Simulation summary

According to RPBE//rev-vdW-DF2, acac ligand loss from AlH(acac)* to give AlH* and acac* on IrAl(110) with Al/Ir termination (acac: acetylacetonate) (remark: a bond is so stretched that an adsorbate may be little more than its pieces; the saddle has no imaginary mode on a rigid slab; the surface itself rearranges; the barrier may be far too high, as the path may not begin at the reactant's lowest pose) has an intrinsic activation energy of the surface step, from the adsorbed reactant of 3.06 eV. According to rev-vdW-DF2, the reaction Ir(EtCp)(chd)* → Ir(cyclo[C(CHCH3)CHCHCHCH])(chd)* + H* on Ir(211) (chd: 1,3-cyclohexadiene) (remark: this method missed its lab check; the saddle is mainly another motion than the bond's breaking) has an intrinsic activation energy of the surface step, from the adsorbed reactant of 0.31 eV and a transition-state energy referenced to the vapor-phase reactant of -4.66 eV. At the optB88-vdW//rev-vdW-DF2 level, the reaction CH3CHCH2* → CH2CHCH2* + H* on Ni-terminated δ-Ni2Si(100) (axes b < a < c) (remark: the same calculation in rev-vdW-DF2 missed its lab check) shows an intrinsic activation energy of the surface step, from the adsorbed reactant of 0.78 eV and a transition-state energy referenced to the vapor-phase reactant of -0.59 eV. According to optB88-vdW//rev-vdW-DF2, splitting of chemisorbed AlH(CH3)2Cl into adsorbed Al(CH3)2Cl and a hydrogen adatom on Al-terminated RuAl(100) (remark: the same calculation in rev-vdW-DF2 missed its lab check) has an intrinsic activation energy of the surface step, from the adsorbed reactant of 0.66 eV. According to rev-vdW-DF2, the reaction Ti(CH3CH(CH3)O)4(NH3)* → Ti(CH3CH(CH3)OH)(CH3CH(CH3)O)3(NH2)* on N/Ti-terminated TiN(100) (remark: this method missed its lab check; only an estimate, as no saddle converged) has an intrinsic activation energy of the surface step, from the adsorbed reactant of 1.34 eV. At the r²SCAN+rVV10//rev-vdW-DF2 level, the reaction AlF2I* → AlFI* + F* on Al-terminated Al3Ti(110) (remark: the same calculation in rev-vdW-DF2 missed its lab check) shows an intrinsic activation energy of the surface step, from the adsorbed reactant of 0.73 eV and a transition-state energy referenced to the vapor-phase reactant of -1.77 eV. According to r²SCAN+rVV10//rev-vdW-DF2, splitting of chemisorbed SiBr2Cl into adsorbed SiBrCl and a bromine adatom on Si-terminated NbSi2(10-12) (remark: the same calculation in rev-vdW-DF2 missed its lab check) has an intrinsic activation energy of the surface step, from the adsorbed reactant of 0.17 eV. At the optB88-vdW//rev-vdW-DF2 level, the dissociation of adsorbed CH3NC into adsorbed CH2NC and H on Cu(111) (remark: the same calculation in rev-vdW-DF2 missed its lab check) shows an intrinsic activation energy of the surface step, from the adsorbed reactant of 1.50 eV. At the r²SCAN+rVV10//rev-vdW-DF2 level, Mo(NH3)Cl3* → Mo(NH2)Cl3* + H* on the Mo/N-terminated β-Mo2N(001) surface (remark: the same calculation in rev-vdW-DF2 missed its lab check; may include the slab's own magnetism) shows an intrinsic activation energy of the surface step, from the adsorbed reactant of 0.70 eV. According to RPBE//rev-vdW-DF2, the reaction AlCpI* → AlI* + (Cp)* on Al-terminated θ-CuAl2(001) has an intrinsic activation energy of the surface step, from the adsorbed reactant of 0.43 eV. According to rev-vdW-DF2, cyclo[C(CH(CH3)2)CH2CH2C(CH3)CHCH](ads) → cyclo[C(CH(CH3)2)CHCH2C(CH3)CHCH](ads) + H(ads) on Ru(10-11) (remark: this method missed its lab check; the top lies below the separated reactants or products) has an intrinsic activation energy of the surface step, from the adsorbed reactant of -0.02 eV and a transition-state energy referenced to the vapor-phase reactant of -2.95 eV. According to RPBE//rev-vdW-DF2, the reaction SiH3Br* → SiH3* + Br* on W(110) (remark: it probably has a faster way to split; the saddle is mainly another motion than the bond's breaking; further bonds break past the saddle) has an intrinsic activation energy of the surface step, from the adsorbed reactant of 0.23 eV and a transition-state energy referenced to the vapor-phase reactant of -1.86 eV. According to rev-vdW-DF2, the reaction (Cp)* → CHCHCHCHCH* on Co/Si-terminated CoSi(100) (remark: this method missed its lab check; the barrier may be too low, as DFT didn't follow the whole path) has an intrinsic activation energy of the surface step, from the adsorbed reactant of 1.07 eV. At the r²SCAN+rVV10//rev-vdW-DF2 level, SiF* → F* + Si* on the Si-terminated (111) surface of CoSi2 (remark: the same calculation in rev-vdW-DF2 missed its lab check; the saddle has no imaginary mode on a rigid slab) shows an intrinsic activation energy of the surface step, from the adsorbed reactant of 1.30 eV. At the r²SCAN+rVV10//rev-vdW-DF2 level, Sc(CH3NCH2)* dissociation to Sc* + CH3NCH2* over Al/Sc-terminated Al3Sc(111) (remark: the same calculation in rev-vdW-DF2 missed its lab check; the saddle is mainly another motion than the bond's breaking) shows an intrinsic activation energy of the surface step, from the adsorbed reactant of 1.04 eV. According to rev-vdW-DF2, CH3NH2(a) → CH3(a) + NH2(a) at the Si-terminated NiSi2(111) surface (remark: this method missed its lab check) has an intrinsic activation energy of the surface step, from the adsorbed reactant of 1.76 eV and a transition-state energy referenced to the vapor-phase reactant of 0.68 eV.